Computed values

| crystal | method | remark | result |
|---|---|---|---|
| Al₂O₃ with a CuOs overlayer | r²SCAN with HSE06 band edges | a learned potential made the glass; doubtful | Schottky barrier to the valence band 4.14 eV |
| CdP₂(110) on WSe₂(0001) | r²SCAN+rVV10 with HSE06 band edges | - | valence band lineup (CdP₂ measured from WSe₂) 0.192 eV; conduction band lineup (CdP₂ measured from WSe₂) 0.894 eV |
| Ta₅Si₃(211)/As₂Te₃(001) | r²SCAN+rVV10 | - | shortest nearest-neighbour distance across the interface 2.44 Å; potential step due to the interface dipole 0.0726 eV |
| TiSe₂(0001)/K(110), coincidence cell 2 | r²SCAN+rVV10 | - | work of separation 1.16 J m⁻²; shortest nearest-neighbour distance across the interface 2.99 Å; Φ(TiSe₂) − Φ(K) 3.05 eV |
| Al₀.₈B₀.₂O₀.₉₁N₀.₃₉/GaN gate stack | dielectric-dependent PBE0 | a learned potential made the glass | calculated electronic band gap of the insulating layer 6.11 eV |
| Fm-3m Ag(111) on R-3m Ca2PI(0001) | r²SCAN+rVV10 | this method failed a lab check: work of separation | work of separation 0.299 J m⁻² |
| Ni₂Si(100)/body-centered cubic W(110), coincidence cell 3 | r²SCAN+rVV10 | - | work of separation 4.78 J m⁻²; shortest nearest-neighbour distance across the interface 2.31 Å; Φ(Ni₂Si) − Φ(W) -0.424 eV |
| SrCaSn(001)/hexagonal CdSe(0001)A | r²SCAN+rVV10 | - | work of separation 1.12 J m⁻²; shortest nearest-neighbour distance across the interface 2.76 Å; potential step due to the interface dipole -1.11 eV |
| Sn(100) on In2O3(110) (bixbyite structure) | r²SCAN+rVV10 with HSE06 band edges | - | Schottky barrier to the conduction band -0.173 eV |
| hexagonal C(0001)/LiO(0001) | r²SCAN+rVV10 | this method failed a lab check: work of separation | work of separation 0.430 J m⁻² |
| 2D heterostructure ZrS₂/SnSe₂ | HSE06 with r²SCAN's spin-orbit shift | - | calculated band gap E_g of SnSe₂ 1.45 eV; calculated band gap E_g of ZrS₂ 1.98 eV |
| RbLuS₂(101̄1) on CuGaS₂(110) | r²SCAN+rVV10 with HSE06 band edges | - | valence band lineup (RbLuS₂ measured from CuGaS₂) -0.566 eV; conduction band lineup (RbLuS₂ measured from CuGaS₂) 0.483 eV |